| formula | system | functional | remark | result |
|---|---|---|---|---|
| the gas-phase dissociative electron attachment e⁻ + GeCl4(NMe3) → GeCl3(NMe3) + Cl⁻ | - | r²SCAN-D4//ωB97X-D3(BJ) | not checked against measurements | thermodynamic threshold energy at 0 K -0.46 eV |
| free-standing TiS3 monolayer with Re at the Ti site | - | r²SCAN+rVV10 + spin-orbit coupling | depends on the cell's size; such values missed their lab check | (-1/0) level relative to the valence band maximum 1.25 eV; (-1/0) level's depth below the conduction band minimum -0.73 eV; (0/-1) transition level referenced to vacuum -4.34 eV |
| wurtzite Al0.67Sc0.33N with Y on 12.5% of the cation sites | stress-free, one quasi-random Al26Sc16Y6N48 cell | HSE06 on r²SCAN+rVV10 geometries | this method missed its lab check | calculated bandgap energy (counting any defect levels) 4.23 eV |
| 5-layer stack of MoS2 in AbA CaC AcA CaC AcA stacking | sites lettered from the bottom, anions in capitals | r²SCAN+rVV10 | not checked against measurements | interlayer binding energy per interface 22.30 meV Å⁻²; electrostatic potential offset between vacuum plateaus (top minus bottom) 55.9 mV; out-of-plane 2D polarization (positive upward) 0.495 pC/m |
| (10-10)-plane 180° domain wall of wz-AlP | the zigzag inversion boundary IDB*, at -3% biaxial strain across the polar axis | HSE06 on r²SCAN+rVV10 geometries | not checked against measurements | domain wall energy density 241.5 mJ/m²; ΔE‡ for a one-step displacement of the whole domain wall, per wall area 538.0 mJ/m² |
| gaseous GaCl2(NEt2) | name: dichloro(diethylamido)gallium | ωB97X-D3(BJ) | - | zero-point energy 3.886 eV |
| amorphous Ga-Zn oxide (Ga:Zn = 2:1) | Ga atom (neighbours O at 1.85, 1.93, 2.02 and 2.03 Å; H at 1.61 Å; nearest metal Ga at 2.72 Å; 1.61 Å from the defect) at an O vacancy holding one H (charge +1; as H on metal; the missing O was bonded to 3 Ga; nearest metals Ga at 1.9 Å, Ga at 2.4 Å, Ga at 2.6 Å, Ga at 3.0 Å and Zn at 3.3 Å) | LAK ΔSCF on r²SCAN geometries | not checked against measurements; a learned potential made the glass; includes a lasting rearrangement of the glass; without the cell's charged background, about 0.2 eV higher per unit of positive charge | Ga 2p core-level shift (CLS) from the mean Ga binding energy in the pristine film -0.97 eV |
| the reaction Rh(CH2CHCH2)(CO)* → Rh(CO)* + CH2CHCH2* on Si-terminated MnP-type RhSi(011) (axes b < a < c) | - | optB88-vdW//rev-vdW-DF2 | the same calculation in rev-vdW-DF2 missed its lab check; only an estimate, as no saddle converged | E_a from the adsorbed reactant 0.44 eV |
| Al(C2H5)3 adsorbed on Al-terminated θ-CuAl2(001) precovered with 2.2 dmap per nm² | 1.83 nm² cell, dmap: 1-dimethylamino-2-propoxide | optB88-vdW//rev-vdW-DF2 | the same calculation in rev-vdW-DF2 missed its lab check on clean surfaces; the surface itself rearranges; it may split as it lands | adsorption energy E_ads (negative = bound) -1.27 eV |
| fcc Cu Σ9 (221)[1-10] symmetrical tilt grain boundary containing H | 1.3 solute atoms per nm² | DFT-r2SCAN | this method missed its lab check | most negative segregation energy among the sites, from the most stable site in bulk Cu (negative = attractive) -0.20 eV |
| the aqueous cleavage of the Ge-Si bond of GeF3-SiH3 (a cluster model of SiGe) by F⁻ | 3 further explicit waters, etchant at 1 mol/L, associative path | PBE0-D3(BJ)/SMD//B3LYP-D4 | this method missed its lab check; no saddle was found, so a constrained structure stands in for it; in ωB97M-V/SMD it lies below a neighboring minimum, so is no barrier from that side | Gibbs free energy change at 25 °C from the separated reactants to transition state 1 (Ge-F bond-forming step) 36.0 kJ mol⁻¹ |
| TiCl4 adsorbate on a clean TiO2(001) substrate (anatase phase) | coverage 0.78 per nm², intact | RPBE-D3//r²SCAN+rVV10 | not checked against measurements; partly dissociated, with a bond stretched by over 18%; the real surface's reconstruction is left out; at best metastable, as a reacted form is lower in r2SCAN+rVV10; a bond of the surface opens | adsorption energy (negative if bound) -2.51 eV |